Simulation summary

According to PBE0-D3(BJ)/SMD//B3LYP-D4, aqueous-phase scission of the zirconium–oxygen bond in Zr(OH)₂F-OZr(OH)₃ (a molecular model for ZrO₂) by the OH⁻ ion (microsolvated by 3 additional H2O, c(etchant) = 1 mol/L, bond hydrolysis) (remark: this method missed its lab check; includes the metal's uptake of water; the metal may hold too few waters; forms with a further bridge, which can be much lower, were left out) has a Gibbs free energy of the reactant complex relative to the separated reactants at 25 °C of -80.2 kJ/mol, a ΔGTS relative to the free reactants for Zr–O bond scission at 25 °C of -34.0 kJ/mol and a ΔGPC relative to isolated reactants (T = 25 °C) of -64.9 kJ/mol.

At the RPBE//r2SCAN+rVV10 level, the etch step (*N)2SiF2 + H2O(g) → (*N)SiF2(OH) + *NH (H2O breaking the Si-N back bond; once the site has reacted with 1 HF; the site also has a dative bond to *NH2) on β-Si₃N₄(0001) (OH: 6.0 nm⁻², NH: 6.0 nm⁻²) (supercell cross-section 1.50 nm²) (remark: not checked against measurements; other bonds change too; the surface is metastable, as it has a lower form) shows a reaction energy E_rxn of product formation at the best site located, referenced to infinitely separated reactants of -1.29 eV.

According to r2SCAN+rVV10, the band of the bend of CH bonded to two C (the 4th highest in wavenumber of 7 such; 2 modes per cell) at the reacting site after the step O-H* + SiPh(OMe)3 → O-SiPh(OMe)2* + MeOH on SiO₂(101) (α-cristobalite, 4.9 single silanols/nm²) (supercell cross-section 1.6 nm²) (remark: such values missed their lab check in r2SCAN+rVV10; the product may have lower forms) has a position of the band's lowest-lying mode in the harmonic approximation of 994 cm⁻¹ and a harmonic wave number of the uppermost mode in the band of 1020 cm⁻¹.

According to PBEsol on HSE06 geometries, S on O's site in monoclinic HfO2 in P21/c (charge +3, spin 1/2, on the O site with 3 Hf at a mean 2.08 Å, about C1 symmetry, nucleus: Hf with 7 O at 2.02 to 2.24 Å and 1 S at 3.23 Å, 3.23 Å from the atom with the most spin) (remark: this charge is never the stable one; the isotropic part lacks core polarization) has an A_iso(¹⁷⁷Hf) of 9.40 MHz and a dipolar ¹⁷⁷Hf hyperfine coupling constant T (A∥ = a_iso + 2T) of 1.15 MHz.